formula & symmetry & method & RPA mean reaction energy for full H$_{2}$ release [eV per molecule] \\
\hline
orthorhombic CsMgH$_{3}$ & Pmmn & the RPA on a reaction (on r2SCAN's orbitals) & 1.18 \\